Calculated properties

Mn6O12Sr (space group No. 12) by r²SCAN+U => Bader volume averaged over Sr sites 19.1 Å^3, Bader volume averaged over Mn sites 6.9 Å^3, Bader volume averaged over O sites 12.1 Å^3
F7KMn2Rb2 (space group No. 139) by r²SCAN+U => effective mass of conduction electrons within the a–b plane 0.50 m₀, electron effective mass along the c axis 0.55 m₀
Br6CoZn2 (space group No. 72) by r²SCAN+U+rVV10 => calculated minimum direct band gap 3.27 eV
Ba4Bi3NaO12 (space group No. 229) by r2SCAN meta-GGA => per-atom electron population of the occupied Ba(5p) states 5.9, Ba 5p-band center vs. VBM (occupied states) -10.63 eV, per-atom electron population of the occupied Bi(6s) states 0.9, Bi 6s-band center vs. VBM (occupied states) -8.39 eV, per-atom electron population of the occupied Bi(6p) states 1.1, Bi 6p-band center vs. VBM (occupied states) -3.69 eV
CsBa2US5 (space group Immm) by r²SCAN+rVV10 => U 5f-band center vs. VBM (occupied states) -0.93 eV, per-atom electron population of the occupied S(3p) states 4.9, S 3p-band center vs. VBM (occupied states) -1.76 eV
MoO5Te (space group No. 9) by r2SCAN meta-GGA => average volume per atom 14 Å³ per atom
BiCoLa3 (space group No. 140) by r²SCAN+rVV10 => mean imaginary part of the interband dielectric function from 800 to 2500 nm 31
Au3Sb2 (space group No. 15) by r2SCAN meta-GGA => N(EF) 0.37 per eV per atom
Cl6InSrTl (space group No. 163) by HSE06 hybrid DFT => calculated VBM–CBM gap 4.2 eV
BiPd8Te2 (space group No. 8) by r2SCAN meta-GGA => N(EF) 0.48 per eV per atom
F5FrK2Pd (space group No. 127) by HSE06 hybrid DFT => calculated VBM–CBM gap 4.6 eV
C16H14N2O4 (space group No. 2) by r²SCAN+rVV10 => shear modulus G 9.4 GPa, Young's modulus 24.3 GPa, Poisson's coefficient ν 0.30, calculated density 1.51 g/cm^3, bulk modulus (K) 13.9 GPa, universal elastic anisotropy (AU) 20